Calculated properties

1. bare NiSi (010) substrate (Pnma axes, b < a, c), surface Ni atom (bonded to 6 Si, and to Nb of the adsorbate; 1.3 Å below the adsorbate-free surface's top heavy atom; one of 2 alike) beside reacted NbCl5 (split into Cl3Nb (on Ni and Si), Cl (on Si) and Cl (on Ni and Si)), at a coverage of 0.89/nm²: r²SCAN ΔSCF on r²SCAN+rVV10 geometries (remark: its lab check passed, but had no case like this; the thin slab distorts; the surface is metastable, as it has a lower form; other products may be lower) Ni 2p3/2 binding energy shift relative to the substrate peak -0.60 eV, initial-state component of the Ni 2p3/2 binding energy shift with respect to the substrate line -0.44 eV, final-state component of the Ni 2p3/2 CLS (referenced to the substrate line) -0.16 eV